DFT results

When Li single atom + V_S(top) + V_S(bottom), nearest pair, in free-standing 1T-ZrS2 monolayer (at the relaxed adatom position) is calculated with r2SCAN+rVV10 (remark: the spin state depends on the k-mesh), the Hirshfeld spin population of Li, N↑ − N↓ is 0.00 μ_B and the total spin moment of the cell is 1 μ_B.

We ran r2SCAN+rVV10 on Li single atom + V_S(top) + V_S(bottom), nearest pair, in free-standing 1T-TiS2 monolayer (at the relaxed adatom position) (remark: the spin state depends on the k-mesh) and found that its Hirshfeld spin population of Li, N↑ − N↓ is 0.00 μ_B and its total spin moment of the cell is 4.99 μ_B.

We ran r2SCAN+rVV10 on single Li atom on freestanding pristine monolayer 1T-HfS2 (at the first-order saddle point of the penetration path) (remark: the spin state depends on the k-mesh) and found that its Hirshfeld spin population of Li, N↑ − N↓ is 0.00 μ_B and its total spin moment of the cell is 1 μ_B.

When one Li atom on free-standing pristine monolayer 1H-WSe2 (where it lands) is calculated with r2SCAN+rVV10 (remark: the spin state depends on the k-mesh), the Hirshfeld spin population of Li, N↑ − N↓ is 0.00 μ_B and the total spin moment of the cell is 1 μ_B.

When one Li atom on a free-standing 1H-MoS2 sheet with an O impurity on one S site of the upper surface (where the adatom comes to rest after approaching the upper face) is calculated with r2SCAN+rVV10 (remark: the spin state depends on the k-mesh), the Hirshfeld spin population of Li, N↑ − N↓ is 0.00 μ_B and the total spin moment of the cell is 1 μ_B.

We ran r2SCAN+rVV10 on one Li atom on free-standing pristine graphene (where it lands) (remark: the spin state depends on the k-mesh) and found that its Hirshfeld spin population of Li, N↑ − N↓ is 0.00 μ_B and its total spin moment of the cell is 0 μ_B.